Computed values

* trigonal Ga3Ge2O14Sr3Ta [P321, trigonal], +3% equibiaxial strain in (0001), other strain components zero: r2SCAN avg. in-plane stress (+ = tension) 5.785 GPa